{"compound": "Ge4S2SeTe", "space_group": "P4/mmm, no. 123", "method": "PBEsol", "volume [Å^3/atom]": 22}
{"compound": "NbV2Si", "space_group": "Ama2, no. 40", "method": "PET-MAD-S 1.6 (machine-learned potential)", "ΔHf [eV per atom]": -0.4}
{"compound": "alpha′-Ga2S3", "space_group": "Cc, no. 9", "system": "+3.6% equibiaxial strain in (001), other strain components zero", "method": "PBEsol", "hole eff. mass (directional harmonic avg.) [m_e]": 1.302, "E_strained − E_unstrained [meV per atom]": 9.770, "average in-plane stress (tensile positive) [GPa]": 2.063}
{"compound": "PdZn2Al", "space_group": "P6_3/mmc, no. 194", "method": "WC", "density of electronic states g(E) within roughly 0.2 eV on either side of the Fermi level [states/eV per atom]": 0.232}